First-principles data

crystal; symmetry; case; theory; remark; result
HfSiC2; P3m1, trigonal; under uniaxial strain of -1% in the [0001] direction; r2SCAN; -; "directional harmonic mean hole mass ⟨1/m_h*⟩⁻¹ 1.477 mₑ; E_strain 0.764 meV atom⁻¹; uniaxial stress (+ tensile, − compressive) -1.756 GPa"
ordered In0.8Al0.2P; Imm2, orthorhombic; at 8 GPa; GLLB-SC; -; directional harmonic mean hole mass ⟨1/m_h*⟩⁻¹ 0.271 mₑ
CdSn3O4; P4mm, tetragonal; -; PBE+D3(BJ); -; directional harmonic mean hole mass ⟨1/m_h*⟩⁻¹ 0.936 mₑ
Sr2TiSnO6; Pmm2, orthorhombic; at 5 GPa; r2SCAN+D3(BJ)-ATM; doubtful; directional harmonic mean hole mass ⟨1/m_h*⟩⁻¹ 1.122 mₑ
InS; -; nanosheet, uniaxial Δa/a_0 = +2.4% at fixed transverse dimensions, with a the shortest lattice vector; PBEsol; doubtful; directional harmonic mean hole mass ⟨1/m_h*⟩⁻¹ 3.512 mₑ
matlockite (PbFCl); P4/nmm; -3% biaxial strain in the (001) plane; RPBE; -; directional harmonic mean hole mass ⟨1/m_h*⟩⁻¹ 0.935 mₑ
ordered Sn0.3Ge0.4Si0.3; Cm, monoclinic; -; r2SCAN+rVV10; -; directional harmonic mean hole mass ⟨1/m_h*⟩⁻¹ 0.078 mₑ
Al8C4S3O; R3m, rhombohedral; +0.5% isotropic strain within the (0001) plane; PBEsol; doubtful; directional harmonic mean hole mass ⟨1/m_h*⟩⁻¹ 0.469 mₑ
ZnSn3O4; Pmm2, orthorhombic; -; r2SCAN; -; directional harmonic mean hole mass ⟨1/m_h*⟩⁻¹ 0.543 mₑ
K3ScCl6; Fm-3m, cubic; -; LDA; doubtful; directional harmonic mean hole mass ⟨1/m_h*⟩⁻¹ 2.132 mₑ
AgTaO3; Pm-3m; -; AM05; -; directional harmonic mean hole mass ⟨1/m_h*⟩⁻¹ 1.570 mₑ
NaLiSiH6; F-43m, cubic; -; PBEsol; -; directional harmonic mean hole mass ⟨1/m_h*⟩⁻¹ 0.652 mₑ
ordered Na3OBr0.5I0.5; P4/mmm, tetragonal; -0.5% isotropic strain within the (100) plane; PBE+D4; -; directional harmonic mean hole mass ⟨1/m_h*⟩⁻¹ 1.363 mₑ
Li2PNbS6; R3, rhombohedral; [1-100] axis strained by +2%, remaining dimensions unchanged; optB88-vdW; doubtful; directional harmonic mean hole mass ⟨1/m_h*⟩⁻¹ 1.497 mₑ
AlPS4; I-4, tetragonal; -; PBEsol; -; directional harmonic mean hole mass ⟨1/m_h*⟩⁻¹ 0.889 mₑ
ordered Cd0.5Zn0.5Br2; -; nanosheet; PBE; doubtful; directional harmonic mean hole mass ⟨1/m_h*⟩⁻¹ 0.973 mₑ
KLaTi2O6; P4/mmm, tetragonal; -; PBE; doubtful; directional harmonic mean hole mass ⟨1/m_h*⟩⁻¹ 1.143 mₑ
ordered In0.5Ga0.5Te; -; nanosheet; r2SCAN+rVV10; doubtful; directional harmonic mean hole mass ⟨1/m_h*⟩⁻¹ 0.259 mₑ
AuAlCl4; C2/m; at 3 GPa; PBE+D3(BJ); doubtful; directional harmonic mean hole mass ⟨1/m_h*⟩⁻¹ 2.496 mₑ
Sc2CS; P3m1, trigonal; -; PBE; doubtful; directional harmonic mean hole mass ⟨1/m_h*⟩⁻¹ 1.492 mₑ
ordered AlSb0.75As0.25; P-43m, cubic; -; PBE; -; "directional harmonic mean hole mass ⟨1/m_h*⟩⁻¹ 0.164 mₑ; VRH shear modulus G 30.86 GPa; E_VRH 77.53 GPa; elastic stiffness coefficient c11 82.05 GPa; elastic stiffness coefficient c12 38.42 GPa"
Ga4AlAs5; Cm; -2% uniaxial strain along [010]; PW91; -; directional harmonic mean hole mass ⟨1/m_h*⟩⁻¹ 0.076 mₑ
Mg2C; Fm-3m, cubic; under uniaxial strain of -3.6% in the [001] direction; PBEsol; -; "directional harmonic mean hole mass ⟨1/m_h*⟩⁻¹ 0.373 mₑ; E_strain 16.31 meV atom⁻¹; uniaxial stress (+ tensile, − compressive) -11.14 GPa"
YLaSi2O7; C2, monoclinic; -; r2SCAN; doubtful; directional harmonic mean hole mass ⟨1/m_h*⟩⁻¹ 2.422 mₑ